Compound	Space group	Theory	Result
LiBaCrF6	P21/c, no. 14	DFT-HSE06	computed smallest direct gap 5.92 eV
BiFe(BO3)2	R-3, no. 148	DFT-HSE06	computed smallest direct gap 3.20 eV; computed band gap including spin-orbit coupling 3.08 eV